SbOF₃ (space group #2), 121Sb Mössbauer spectrum by r2SCAN+rVV10 → ⟨δ⟩ relative to InSb 8.79 mm/s
C₄H₉N₉O₅ (space group #2) by r2SCAN+SOC → VB spin splitting 0.00 meV, valence-band spin-splitting constant 0.00 eV Å, spin splitting of the conduction band 0.00 meV, spin-splitting coefficient αCB 0.00 eV Å
AgIn₂Sn (space group #164) by r2SCAN → silver 4d occupation number per atom 9.7, occupied Ag 4d band centre relative to EF -5.53 eV, indium 5s occupation number per atom 1.3, occupied In 5s band centre relative to EF -5.08 eV, indium 5p occupation number per atom 1.8, occupied In 5p band centre relative to EF -3.22 eV
IrO₃ (space group #167) by r2SCAN → principal component of the electric field gradient at the oxygen site -7.83 ×10²¹ V/m², asymmetry parameter η of the O EFG tensor 0.91, size of the O NMR quadrupolar coupling CQ 4.84 MHz, highest-frequency O NQR line 1.30 MHz